Calculated properties

Q: What does r2SCAN+U give for the (10-1) Rb2NaMnO4 surface (P21/m) (terminated by Rb over O, from the bulk band edges)?
A: The electron affinity is 0.95 eV.

Task: estimate the DFT-HSE06 result for the (001) α-NiMoO4 surface (terminated by O (out of 3 O) over Mo, from the bulk band edges).
Answer: electron affinity 4.80 eV

Q: What does DFT-r2SCAN give for the (011) NaLuP2S6 surface (P-1) (terminated by S over Na, from the bulk band edges)?
A: The electron affinity is 3.22 eV.

Q: What does DFT-r2SCAN give for the (011) surface of Ba2Bi2O5 (P21/c) (ending in Bi over O, from the bulk band edges)?
A: The electron affinity is 1.74 eV.